DFT results

Calculations on an O atom (bonded to 3 Ga; 3.61 Å from the defect) at interstitial H (charge -1; as a hydroxyl; nearest metals In at 2.6 Å, Zn at 2.6 Å, Ga at 3.0 Å, Ga at 3.0 Å and Ga at 3.1 Å) in InGaZnO<sub>4</sub> in a low-density amorphous state at 5.24 g/cm³ with HSE06 on r²SCAN geometries (remark: such values missed their lab check; a learned potential made the glass; metals trap two of the electrons, and in HSE06 such forms are almost never as stable as charge +1) yield a nuclear quadrupole coupling constant C_Q of ¹⁷O of 6.13 MHz.

Calculations on the reaction O-H* + O-SiH2I* → (O)2SiH2* + HI (later ligand exchange; following O-H* + SiH2I2 → O-SiH2I* + HI; the grafted Si is bonded to one O of the surface) on OH-covered a-SiO<sub>2</sub> with 4.1 OH nm⁻² (lateral cell area of 1.45 nm²) with ωB97M-V//r²SCAN+rVV10 with a CCSD(T) cluster correction (remark: r2SCAN+rVV10 missed its lab check on barriers; one patch of a glass that a learned potential made) yield an E<sub>a</sub> of 0.88 eV and a reverse activation energy from the adsorbed products of 1.06 eV.